DFT results

Formula & Space group & Case & Method & Remark & Result \\
\hline
Ga3IrSc3 & C2/m & Al replacing Ga (next to 1 Ga and 3 Ir), 1 in 18 & DFT-r2SCAN & - & density of states within about 0.4 eV of the Fermi level 0.613 states/eV per atom \\
IrY3O7 & C2221 & - & mBEEF & not the ground state & density of states within about 0.4 eV of the Fermi level 0.223 states/eV per atom; spin polarisation near the Fermi level -40.05 %; largest spin moment on one atom 1.204 μB \\
GaLa3O & R-3m & S replacing O, 1 in 7 & DFT (LDA) & - & density of states within about 0.4 eV of the Fermi level 0.631 states/eV per atom \\
Ti3Ge2 & P4/mbm & - & DFT-PBEsol & - & density of states within about 0.4 eV of the Fermi level 0.806 states/eV per atom \\
AuPt3Sr2Si4 & P-4m2 & - & optB86b-vdW & - & density of states within about 0.4 eV of the Fermi level 0.430 states/eV per atom \\
Ti3Zr2C5 & Immm & Ta replacing Ti (site 2 of 2), 1 in 15 & DFT-HSE06 & - & density of states within about 0.4 eV of the Fermi level 0.109 states/eV per atom \\
Al6CuNi3Ru2 & P4mm & - & DFT-r2SCAN & - & density of states within about 0.4 eV of the Fermi level 0.396 states/eV per atom \\
CuPt4Nb5 & P4/mmm & neutral Pt antisite on the Cu site, 40-atom cell & r2SCAN+SOC & - & density of states within about 0.4 eV of the Fermi level 0.663 states/eV per atom \\